When the gas-phase reaction Ni(dmamp)2 → Ni(dmamp) + dmamp (dmamp: 1-dimethylamino-2-methyl-2-propoxo) is calculated with a collision-limit estimate on ωB97M(2)//PBE0-D3(BJ) (remark: not checked against measurements; a ground state's spin is unsure), the upper-bound log10 k(p→∞) at 200 °C, with k in s⁻¹ is -29.6, the upper-bound log10 k(p→∞) at 300 °C, with k in s⁻¹ is -20.4 and the upper-bound log10 k(p→∞) at 400 °C, with k in s⁻¹ is -14.0. We ran DFT-r2SCAN on interstitial N in monoclinic HfO2 (P21/c) (charge +3, C1 symmetry, atom: the defect's N, with 2 O and 2 Hf as neighbours) and found that its single-atom spring constant k_max along the stiffest direction with all other atoms clamped is 53.3 eV/Å², its self-force constant along the middle principal axis with the rest of the lattice frozen is 47.6 eV/Å² and its minimum principal value of the onsite force-constant tensor Φii (all other atoms clamped) is 11.2 eV/Å². We ran CCSD(T)//ωB97X-D3(BJ) on ion-pair production in the gas phase (e + MgCl(OH) → MgCl⁺ + OH⁻ + e) (remark: not checked against measurements) and found that its thermochemical threshold at 0 K is 10.64 eV. When Mo(CH3NCH2)(N(CH3)2) adsorbed on Mo/N-terminated β-Mo2N(001) is calculated with optB88-vdW//rev-vdW-DF2 (remark: the same calculation in rev-vdW-DF2 missed its lab check), the formation energy ΔEf with respect to solid molybdenum and gaseous CH4, NH3 and H2 is 2.10 eV. We ran r2SCAN+rVV10 on the reaction Si-C + H2 → Si-H + H-C of one molecule with one Si-C bond in amorphous SiC:H with a hydrogen content of 42 at.% (simulation cell Si40C44H60) (at one representative 1.88 Å Si–C bond, attacked Si coordinated by 1 H and 3 C, leaving C by 2 H and 2 Si at 108°, 111° and 112° to that bond) (remark: the glass is a bond-switching model) and found that its zero-point energy correction to the pre-reaction complex energy (relative to the free gas and the empty glass) is 0.10 eV and its reaction-energy zero-point correction ΔZPE (free gas and pristine glass as reference) is 0.25 eV. When tetragonal (P42/nmc) Hf0.5Zr0.5O2 with Cr on 12.5% of the cation sites and compensating vacancies on 3.12% of the O sites (stress-free, one quasi-random Hf14Zr14Cr4O62 cell) is calculated with r2SCAN+rVV10 (remark: the tetragonal cell is distorted, and is tetragonal only on average), the V per cation is 32.75 Å3 and the total spin magnetic moment per cell, from a ferromagnetic starting configuration is 12 Bohr magnetons. We ran PBEsol on r2SCAN+rVV10 geometries on a free-standing (110) film of 8 cation layers cut from monoclinic (P21/c) ZrO2 (with 3 × (O replaced by 2 F) on each face per 39 Å² cell) (remark: not checked against measurements) and found that its γ_surf (mean of both faces, relative to the crystal and free HF and H2O at 0 K) is -0.72 J/m², its total energy referenced to the monoclinic (P21/c) bulk crystal and isolated HF and H2O at T = 0 K is -216.0 meV per cation, its E_sub per substitution of 2 F for one O on the pristine slab, using HF and producing H2O (negative when energetically favoured) is -1.677 eV and its magnitude of the vacuum-level step across the film is 0.00 eV. When gaseous InH(OiPr) (name: hydrido(isopropoxo)indium) is calculated with ωB97M-V//ωB97X-D3(BJ), the In 5p contribution to the orbital from which the electron is removed in vertical ionisation is 30 %, the In 5s contribution to the orbital from which the electron is removed in vertical ionisation is 30 %, the H 1s contribution to the orbital from which the electron is removed in vertical ionisation is 16 %, the O 2p contribution to the orbital from which the electron is removed in vertical ionisation is 14 %, the vacated-MO fraction outside the free atoms' occupied AO shells (vertical ionization) is 7 % and the RMS radius of the orbital vacated by vertical ionization is 2.0 angstrom. We ran HSE06 + Boltzmann transport with a constant mean free path on SnAgSc (No. 189) (r2SCAN-relaxed structure) (remark: not checked against measurements) and found that its transverse orbital magnetoresistance Δρ/ρ at Bλ = 100 T nm (averaged over three axes) is 1.4 %, its transverse orbital magnetoresistance Δρ/ρ at Bλ = 1000 T nm (averaged over three axes) is 78 %, its three-axis-averaged longitudinal orbital magnetoresistance at Bλ = 100 T·nm is 0.40 % and its three-axis-averaged longitudinal orbital magnetoresistance at Bλ = 1000 T·nm is 11 %. We ran HISS on an O vacancy with added Cl near the interface of amorphous Al2O3 on amorphous InGaZnO4 (0.6 Å into the amorphous Al2O3 from interface 1) (remark: one site in one model; shallow levels aren't counted) and found that its most stable charge state over the full EF range of the a-InGaZnO4 bandgap is 1 e. When the gas-phase dissociative electron attachment e⁻ + TaMeCl2 → TaCl2 + CH3⁻ is calculated with r2SCAN-D4//ωB97X-D3(BJ) (remark: not checked against measurements; a ground state's spin is unsure), the thermochemical threshold at 0 K is 3.06 eV. We ran DFT-HSE06 on an O-on-N antisite defect paired with a missing Si atom in sinoite (disilicon dinitride oxide) (lowest-energy configuration for each charge state) (remark: the supercell may bias an open shell's anisotropy; not checked against measurements) and found that its (0/-1) charge transition level above the VBM at -1.5% hydrostatic volume change is 2.003 eV, its (0/-1) charge transition level above the VBM at +1.5% hydrostatic volume change is 1.956 eV, its ε(0/-1) − E_VBM at -2% biaxial (001) strain is 2.148 eV, its (0/-1) charge transition level above the VBM at -1% strain under uniaxial stress along [100] is 2.056 eV and its (0/-1) charge transition level above the VBM at +1% strain under uniaxial stress along [100] is 1.893 eV. We ran ωB97M-V/SMD//B3LYP-D4 on the wet-etch step in which aqueous HF breaks the Si-N bond of SiH2(NH2)-NHSiH3 (a cluster representing high-hydrogen-content nitride or polysilazane) (3 additional explicit water molecules, 1 M etchant, associative mechanism, second alternative to the lowest pathway found) (remark: this method missed its lab check; ωB97M-V's Si-N barriers are far below those from measured etch rates) and found that its activation free energy at 25 °C (largest rise from the reactants or any earlier minimum) is 80.1 kJ/mol. When the CH3NH* → CH2NH* + H* step on the Ni-terminated δ-Ni2Si(100) slab (axes b < a < c) is calculated with harmonic transition-state theory on r2SCAN+rVV10//rev-vdW-DF2 (remark: the same calculation in rev-vdW-DF2 missed its lab check on barriers), the 200 °C forward rate constant, log10(k/s⁻¹) is 4.7, the 300 °C forward rate constant, log10(k/s⁻¹) is 6.1, the 400 °C forward rate constant, log10(k/s⁻¹) is 7.1 and the log₁₀(k_−1/s⁻¹), reverse step, per site with θ = 1 for each reacting adsorbate, T = 300 °C is 9.4. We ran r2SCAN+rVV10 on initially bare wurtzite ZnO(10-10), after adsorbing 3.0 HBr per nm² (1.34 nm² cell) (remark: from a provisional projection) and found that its initial-state average ICOHP of the back bonds to O left unbroken, for surface Zn that gains 1 added Br neighbours is -2.41 eV and its final-state average ICOHP of the unbroken back bonds to O of surface Zn atoms having 1 added Br neighbors is -1.96 eV. When an O atom (bonded to 3 Ga; 3.04 Å from the defect) at an O vacancy holding one H (charge -1; as H on metal; the missing O was bonded to 2 In and 1 Ga; nearest metals In at 1.6 Å, In at 2.0 Å, In at 2.9 Å, In at 3.5 Å and Ga at 3.5 Å) in low-density non-crystalline InGaZnO4 (mass density 5.24 g/cm³) is calculated with HSE06 on r2SCAN geometries (remark: such values missed their lab check; a learned potential made the glass; metals trap two of the electrons, and in HSE06 such forms are almost never as stable as charge +1), the ¹⁷O quadrupole coupling C_Q (eQV_zz/h) is 5.89 MHz. When the gas-phase dissociative electron attachment e⁻ + COS → CO + S⁻ is calculated with CCSD(T)//ωB97X-D3(BJ) (remark: not checked against measurements), the thermochemical threshold at 0 K is 1.03 eV. We ran rev-vdW-DF2 on a parallel bilayer of PtSe2 on GaSe midway between AbbA BcA and AbbA CaB stacking (atomic planes listed from the bottom, A/B/C for anions, layers strained to share one in-plane unit cell) (remark: not checked against measurements) and found that its out-of-plane potential difference (top minus bottom, in vacuum) is -166.2 mV. When an As interstitial defect in cubic scandium(III) oxide (No. 206) (dopant-favourable growth limit, μ_As − μ_As(elemental) = 0 eV) is calculated with r2SCAN with HSE06 band edges (remark: a lower state may be missing; not checked against measurements), the formation energy E_f of the defect with charge +2 for a Fermi level at the top of the valence band is -0.13 eV, the formation energy E_f of the defect with charge +1 for a Fermi level at the top of the valence band is 2.24 eV, the formation energy E_f of the defect with charge 0 for a Fermi level at the top of the valence band is 6.58 eV, the formation energy E_f of the defect with charge -1 for a Fermi level at the top of the valence band is 10.47 eV, the formation energy E_f of the defect with charge -2 for a Fermi level at the top of the valence band is 14.18 eV and the defect formation enthalpy with the Fermi energy at midgap is 5.09 eV. We ran HSE06-D3(BJ)//r2SCAN+rVV10 on the etch step H(g) → H (on the site's own Si), with the surface's Ge-Si parted (the first reaction of H• near the Si-Si back bond of (*Ge)(*Si)(*SiH)SiH; Ge in place of one of the site's Si neighbours) on (2×1)-reconstructed Si(100) carrying one H on every dimer atom (simulation cell with a 1.18 nm² cross-section parallel to the surface) (remark: not checked against measurements) and found that its ΔE_rxn (separated reactants → product) is -1.04 eV. When an O atom (bonded to 1 In and 3 Zn; 3.14 Å from the defect) at an O vacancy (charge 0; the missing O was bonded to 2 In and 2 Zn; nearest metals Zn at 1.8 Å, In at 1.9 Å, Zn at 2.2 Å, In at 2.5 Å and In at 2.9 Å) in amorphous In-Ga-Zn oxide (In:Ga:Zn = 2:1:2) is calculated with HSE06 on r2SCAN geometries (remark: such values missed their lab check; a learned potential made the glass; it may ionize in a larger cell), the ¹⁷O quadrupole coupling C_Q (eQV_zz/h) is -2.09 MHz. When a Ga atom (bonded to 4 O; 2.93 Å from the defect) at an O vacancy holding one H (charge -1; as H on metal; the missing O was bonded to 2 In and 1 Ga; nearest metals Ga at 1.8 Å, In at 1.8 Å, In at 2.0 Å, Ga at 3.2 Å and Ga at 3.2 Å) in amorphous 1:3:2 indium-gallium-zinc oxide is calculated with HSE06 on r2SCAN geometries (remark: such values missed their lab check; a learned potential made the glass; it may ionize in a larger cell; metals trap two of the electrons, and in HSE06 such forms are almost never as stable as charge +1), the C_Q(⁷¹Ga) is 14.6 MHz. When Se replacing As in ZB gallium(III) arsenide (q = +1, defect density 1×10²⁰ cm⁻³, without phonon-carrier scattering) is calculated with PBEsol (partly with r2SCAN force constants) + T-matrix and Boltzmann transport (remark: the same calculation in r2SCAN missed its lab check on dopants that give free carriers; the defect's scattering is probably a little low), the lattice thermal conductivity κL at 300 K for a boundary mean free path of 20 nm is 5.77 W m⁻¹ K⁻¹, the lattice thermal conductivity κL at 300 K for a boundary mean free path of 100 nm is 12.5 W m⁻¹ K⁻¹ and the lattice thermal conductivity κL at 300 K for a boundary mean free path of 1000 nm is 23.3 W m⁻¹ K⁻¹. We ran DFT-r2SCAN on one N atom replacing one O atom in amorphous In-Ga-Zn oxide (In:Ga:Zn atomic ratio 2:2:1) (for EF at the conduction band minimum and ½N2 and ½O2 reservoirs, at the oxygen site formerly bound to gallium at 1.83 and 1.87 Å and indium at 2.19 Å) (remark: a learned potential made the glass; not checked against measurements, and a related check on crystals missed; a single hole may be bound too weakly; one site in one model) and found that its energy required to form the defect in charge state 0 is 4.97 eV. We ran DFT-r2SCAN on tetragonal HfO2:Lu,Ta (P42/nmc, 3.12% Lu and 3.12% Ta relative to all cations) (stress-free, Hf30LuTaO64 SQS supercell, one configuration) (remark: not checked against measurements; the tetragonal cell is distorted, and is tetragonal only on average; the cell is held, and may deform if free) and found that its mean electronic dielectric constant is 4.71. We ran HSE06 (relaxed in HSE06) on interstitial H in amorphous In-Zn oxide (In:Zn = 1:5) (mean over sites) (remark: a learned potential made the glass; not checked against measurements) and found that its lowest single-hop barrier, charge +1, proton hopping to another O is 0.66 eV. When the reaction Ru(tmm)(CO)3 → C7H5O3Ru* + H* (by C-H scission; Ru(tmm)(CO)3 = tricarbonyl(trimethylenemethane)ruthenium) at a full inhibitor layer of CF3COOH (bound by CF3COOH → C2O2F3* + ½ H2; 6.3 per nm²) on clean ruthenium (0001) surface (supercell area 1.57 nm², p_gas = 10 Pa) is calculated with transition-state theory on optB88-vdW//r2SCAN+rVV10 (remark: not checked against measurements; a surface atom is drawn up, over an unknown barrier; from a constrained structure, not a true saddle; the inhibitors move aside, over an unknown barrier; with estimated vibrations), the common logarithm of the forward reaction rate coefficient (per second, from the adsorbed state) at 250 °C is -52.9. We ran HSE06-D3(BJ)//r2SCAN+rVV10 on the reaction Bi (adatom) + Ge (top layer) → Bi (top layer) + Ge (adatom) (incorporation of an adatom) on clean Si(001)-2×1, with its top layer of Ge (calculated in a cell of 2.36 square nanometers) (remark: not checked against measurements) and found that its incorporation energy (negative if favourable) is -0.22 eV. When Cu2As (P4/nmm) is calculated with LAK (remark: not checked against measurements), the Fermi surface area (both spin channels included) is 29.0 Å⁻², the mean Fermi velocity vF is 8.43 ×10⁵ m/s and the N(EF) is 0.313 states/(eV atom). When a freestanding 2.9 nm (110) film of molybdenum (Mo) (No. 229) (slab of 13 atomic layers, ordered H adlayer (7.1 atoms/nm²) on the top surface) is calculated with DFT-r2SCAN, the separation of atomic planes 1 and 2 from the top after relaxation is 2.162 angstrom, the separation of atomic planes 2 and 3 from the top after relaxation is 2.241 angstrom and the separation of atomic planes 3 and 4 from the top after relaxation is 2.234 angstrom. When C replacing O paired with N replacing O in alpha-quartz silicon dioxide (charge +1, atom: Si with 3 O at 1.60 to 1.62 Å and 1 N at 1.89 Å, 1.9 Å from the defect) is calculated with DFT-r2SCAN, the Si Bader charge q (ground state) is 3.18 e and the Bader charge difference Δq of Si (defective minus pristine crystal) is -0.05 e. When the gas-phase dissociative electron attachment e⁻ + SiF(OMe) → SiF + OCH3⁻ is calculated with PBE0-D3(BJ)//ωB97X-D3(BJ) (remark: not checked against measurements), the thermochemical threshold at 0 K is 3.36 eV.